Simulation summary

When Li3Zn2In3Se4S4 in P21/m is calculated with DFT-HSE06, the calculated band gap is 2.36 eV.
We ran DFT-r2SCAN on GdUO4 in I41/amd, No. 141 and found that its G is 47 GPa and its Young's modulus E is 130 GPa.